Formula	Space group	Case	Functional	Result	measured
CaY2GeCl4	P-3m1	gap: G0W0, wavelength: 1064, thickness: 500	r2SCAN with independent particles and G0W0's gap, at long wavelengths	long-wavelength refractive index (IPA) 2.58; long-wavelength birefringence in the independent-particle approximation 0.545	-
Rb2CeBr6	Fm-3m, No. 225	-	r2SCAN+rVV10	net magnetization 0.00 μB per atom	-
Sr2PdTiO6	C2/m, No. 12	-	GGA-PBEsol	optical dielectric constant 8.73; minimum optical phonon frequency at q = 0 51 cm⁻¹; maximum zone-center phonon frequency with LO-TO splitting 770 cm⁻¹; maximum principal value of the titanium Born effective charge tensor 8.78 e; largest principal refractive index 2.98	-
wurtzite aluminium nitride	P6_3mc, No. 186	-	HSE06	calculated smallest direct gap 5.63 eV	band gap 6.2 eV (2H, direct)
BaThN2	P6_3/mmc, No. 194	-	r²SCAN	average volume per atom 19.6 Å3/atom	-
double perovskite Ba2MgUO6	-	temperature: 300	Boltzmann equation in PET-OMat, on a structure that the potential relaxed and DFT didn't	relative coherence contribution to the lattice thermal conductivity at room temperature (BTE, machine-learned potential) 12 %; 4ph share of the total scattering rate of heat-carrying phonons at room temperature (phonon BTE with an ML potential) 17 %; MLIP-BTE mean free path Λ_50 at 50% thermal conductivity accumulation at room temperature 4.0 nm	-
LiV2ReO9	P3m1, No. 156	-	r²SCAN	mass density 2.92 g/cm³; energy relative to the most stable decomposition products 46 meV per atom; cohesive energy per atom 5.60 eV per atom	-
KBi(IO3)4	Cc, No. 9	-	r2SCAN, of the electrons alone, at long wavelengths	refractive index (RI) 2.049; birefringence 0.074	-
Pt5GeP	P4/mmm, No. 123	-	r²SCAN	average volume per atom 15.3 Å3/atom	-
SrPd5P3	Cmcm, No. 63	-	GGA-PBEsol	average linear CTE at room temperature from full quasi-harmonic PBEsol calculations 13.7 10⁻⁶/K; PBEsol thermal expansion mode cancellation ratio −α_neg/α_pos at room temperature 0.0 %	-
zirconium(IV) oxide	Pca2_1, No. 29	-	HSE06	calculated VBM–CBM gap 5.50 eV	ZrO2 (phase not stated): band gap 5.8 eV (indirect)
Ti3Rh5	Pbam	-	r²SCAN	transport spin polarization (negative if minority spins dominate) 0.0 %; min. plasma freq. over all directions 2.91 eV; largest principal plasma frequency 3.26 eV; ρ_0λ 19.0 10⁻¹⁶ Ω m²; (ρλ)_min (best transport axis) 16.5 10⁻¹⁶ Ω m²; highest ρλ among the transport axes 22.6 10⁻¹⁶ Ω m²	-